{"formula": "reaction Ru(dmbd)(CO)* → Ru(CO)* + dmbd* on Ru/Si-terminated CsCl-type RuSi(110)", "case": "dmbd: 2,3-dimethylbutadiene", "xc": "harmonic transition-state theory on optB88-vdW//rev-vdW-DF2", "remark": "the same calculation in rev-vdW-DF2 missed its lab check on barriers", "log10 k_fwd (s⁻¹) at 200 °C": -4.1, "log10 k_fwd (s⁻¹) at 300 °C": -0.8, "log10 k_fwd (s⁻¹) at 400 °C": 1.5, "log10(k_rev/s⁻¹) at 300 °C, per site at unit coverages": 8.4}
{"formula": "reaction PhEt* → cyclo[C(CHCH3)CHCHCHCHCH]* + H* on Ru(10-11)", "case": "PhEt: ethylbenzene", "xc": "harmonic transition-state theory on optB88-vdW//rev-vdW-DF2", "remark": "the same calculation in rev-vdW-DF2 missed its lab check on barriers", "log10 k_fwd (s⁻¹) at 200 °C": 12.0, "log10 k_fwd (s⁻¹) at 300 °C": 12.2, "log10 k_fwd (s⁻¹) at 400 °C": 12.4, "log10(k_rev/s⁻¹) at 300 °C, per site at unit coverages": 6.0, "base-10 logarithm of the reactive sticking coefficient at 300 °C": 0.0}
{"formula": "reaction MoCp(CO)2(NO)* + O* → Mo(CO)2(NO)* + cyclo[CH(O)CHCHCHCH]* on Mo(110)", "xc": "harmonic transition-state theory on RPBE//rev-vdW-DF2", "remark": "the path may rise further; only an estimate, as no saddle converged", "log10 of the site-normalized forward rate constant in s⁻¹ at unit coverages, 200 °C": -36.7, "log10 of the site-normalized forward rate constant in s⁻¹ at unit coverages, 300 °C": -27.8, "log10 of the site-normalized forward rate constant in s⁻¹ at unit coverages, 400 °C": -21.5, "log10(k_rev/s⁻¹) at 300 °C, per site at unit coverages": -9.6}
{"formula": "reaction Ir(cod)(Cp)* + O* → Ir(cyclo[CCHCHCHCH])(cod)* + OH* on Ir(111)", "case": "cod: 1,5-cyclooctadiene", "xc": "harmonic transition-state theory on r2SCAN+rVV10//rev-vdW-DF2", "remark": "the same calculation in rev-vdW-DF2 missed its lab check on barriers; a lower path, on which other bonds change too, may exist; only an estimate, as no saddle converged", "log10 of the site-normalized forward rate constant in s⁻¹ at unit coverages, 200 °C": 5.1, "log10 of the site-normalized forward rate constant in s⁻¹ at unit coverages, 300 °C": 6.5, "log10 of the site-normalized forward rate constant in s⁻¹ at unit coverages, 400 °C": 7.5, "log10(k_rev/s⁻¹) at 300 °C, per site at unit coverages": -17.2}
{"formula": "Al(CH3)2* + TiBr4* ⟶ Al(CH3)2Br* + TiBr3* step at the Al-terminated γ-TiAl (110) slab", "xc": "harmonic transition-state theory on RPBE//rev-vdW-DF2", "remark": "may include the slab's own magnetism; a lower minimum lies just before the saddle", "log10 of the site-normalized forward rate constant in s⁻¹ at unit coverages, 200 °C": 10.7, "log10 of the site-normalized forward rate constant in s⁻¹ at unit coverages, 300 °C": 10.9, "log10 of the site-normalized forward rate constant in s⁻¹ at unit coverages, 400 °C": 11.1}
{"formula": "*RhCl2 → *RhCl + *Cl over Rh(111)", "xc": "harmonic transition-state theory on RPBE//rev-vdW-DF2", "log10 k_fwd (s⁻¹) at 200 °C": 9.5, "log10 k_fwd (s⁻¹) at 300 °C": 10.1, "log10 k_fwd (s⁻¹) at 400 °C": 10.5, "log10(k_rev/s⁻¹) at 300 °C, per site at unit coverages": 11.7}
{"formula": "the reaction Al(acac)(CH3)* → Al(acac)* + CH3* on Al/Ni-terminated NiAl(110)", "case": "acac: acetylacetonate", "xc": "harmonic transition-state theory on optB88-vdW//rev-vdW-DF2", "remark": "the same calculation in rev-vdW-DF2 missed its lab check on barriers", "log10 k_fwd (s⁻¹) at 200 °C": 2.4, "log10 k_fwd (s⁻¹) at 300 °C": 4.1, "log10 k_fwd (s⁻¹) at 400 °C": 5.3, "log10(k_rev/s⁻¹) at 300 °C, per site at unit coverages": 11.3}
{"formula": "surface reaction SiI3N(C(CH3)(NCH3))(CH3)(ads) → SiI2N(C(CH3)(NCH3))(CH3)(ads) + I(ads) on CoSi2(111) with Si termination", "xc": "harmonic transition-state theory on rev-vdW-DF2", "remark": "this method missed its lab check on barriers; a lower, chelated state may have been missed", "log10 k_fwd (s⁻¹) at 200 °C": 10.6, "log10 k_fwd (s⁻¹) at 300 °C": 11.0, "log10 k_fwd (s⁻¹) at 400 °C": 11.3}
{"formula": "the reaction SiFCH3* → CH3* + SiF* on Si-terminated tetragonal MoSi2(112)", "xc": "harmonic transition-state theory on RPBE//rev-vdW-DF2", "log10 k_fwd (s⁻¹) at 200 °C": -0.1, "log10 k_fwd (s⁻¹) at 300 °C": 2.1, "log10 k_fwd (s⁻¹) at 400 °C": 3.7}
{"formula": "reaction cyclo[C(CH2CH3)(SiH2)CHCHCHCH]* → cyclo[C(CH2CH3)(SiH)CHCHCHCH]* + H* on Ni/Si-terminated NiSi(010) (axes b < a < c)", "xc": "harmonic transition-state theory on optB88-vdW//rev-vdW-DF2", "remark": "the same calculation in rev-vdW-DF2 missed its lab check on barriers", "log10 k_fwd (s⁻¹) at 200 °C": 10.5, "log10 k_fwd (s⁻¹) at 300 °C": 11.0, "log10 k_fwd (s⁻¹) at 400 °C": 11.4, "log10(k_rev/s⁻¹) at 300 °C, per site at unit coverages": 8.8}
{"formula": "the reaction CH3C(C)NC* → CH3CC* + CN* on Al/Co-terminated CoAl(110)", "xc": "harmonic transition-state theory on r2SCAN+rVV10//rev-vdW-DF2", "remark": "the same calculation in rev-vdW-DF2 missed its lab check on barriers; the energy of spin polarization is rev-vdW-DF2's; the program warned about an electronic state; the slab's lower magnetic state isn't used", "log10 k_fwd (s⁻¹) at 200 °C": 6.5, "log10 k_fwd (s⁻¹) at 300 °C": 7.6, "log10 k_fwd (s⁻¹) at 400 °C": 8.4}
{"formula": "reaction Ti(N(CH3)2)2Cl* → Ti(N(CH3)2)Cl* + N(CH3)2* on Si-terminated C54-TiSi2(111)", "xc": "harmonic transition-state theory on optB88-vdW//rev-vdW-DF2", "remark": "the same calculation in rev-vdW-DF2 missed its lab check on barriers", "log10 k_fwd (s⁻¹) at 200 °C": 12.4, "log10 k_fwd (s⁻¹) at 300 °C": 12.4, "log10 k_fwd (s⁻¹) at 400 °C": 12.5, "log10(k_rev/s⁻¹) at 300 °C, per site at unit coverages": 10.8}